Computed values

tetragonal Sc2HfAlN [No. 123] was studied in r2SCAN meta-GGA, where its N 2p orbital occupancy per atom equals 4.2 and its nitrogen 2p band centre (filled states only, Fermi level at zero) equals -5.00 eV.
monoclinic Ba5PbS6 [No. 12] was studied in r2SCAN+rVV10, where its mean Bader atomic volume of barium equals 27.4 Å^3, its mean Bader atomic volume of lead equals 27.2 Å^3 and its mean Bader atomic volume of sulfur equals 35.7 Å^3.